DFT results

We ran ωB97X-D3(BJ) on gaseous PHEt (name: ethylhydridophosphorus) and found that its P–H interatomic distance (central atom to ligand) is 1.422 Å, its P–C interatomic distance (central atom to ligand) is 1.846 Å and its C–P–H angle is 96 degrees.

When gaseous PH2(tBu) is calculated with PBE0-D3(BJ), the d_P-H (central atom-ligand bond) is 1.422 Å, the d_P-C (central atom-ligand bond) is 1.873 Å, the IAO charge on the central P is 0.15 e and the QTAIM atomic charge q(P) at the central atom is 1.43 e.

We ran ωB97X-D3(BJ) on gaseous PHF⁻ (singlet, anion of: fluorohydridophosphorus) and found that its distance between the phosphorus and hydrogen atoms is 1.435 Å, its distance between the phosphorus and fluorine atoms is 1.707 Å and its F–P–H angle is 95 degrees.

When gaseous PHCl⁺ (singlet, cation of: chlorohydridophosphorus) is calculated with ωB97X-D3(BJ), the distance between the phosphorus and hydrogen atoms is 1.426 Å, the distance between the phosphorus and chlorine atoms is 1.921 Å and the Cl–P–H angle is 97 degrees.

When gaseous PH2Ph is calculated with PBE0-D3(BJ) (remark: a structure keeps a stray imaginary mode), the d_P-H (central atom-ligand bond) is 1.421 Å, the d_P-C (central atom-ligand bond) is 1.834 Å, the IAO charge on the central P is 0.17 e and the QTAIM atomic charge q(P) at the central atom is 1.54 e.

When gaseous PH2Cl (name: chlorophosphine) is calculated with ωB97X-D3(BJ), the P–H interatomic distance (central atom to ligand) is 1.416 Å, the distance between the phosphorus and chlorine atoms is 2.060 Å, the Cl–P–H angle is 97 degrees and the ∠H–P–H is 93 degrees.

When gaseous PHBr⁻ (singlet, anion of: bromohydridophosphorus) is calculated with ωB97X-D3(BJ), the distance between the phosphorus and hydrogen atoms is 1.425 Å, the distance between the phosphorus and bromine atoms is 2.333 Å and the Br–P–H angle is 92 degrees.

When gaseous PH2(SiMe3)⁺ (doublet, cation of: (trimethylsilyl)phosphine) is calculated with ωB97X-D3(BJ), the P–H interatomic distance (central atom to ligand) is 1.408 Å, the distance between the phosphorus and silicon atoms is 2.358 Å, the ∠H–P–H is 104 degrees and the H–P–Si angle is 120 degrees.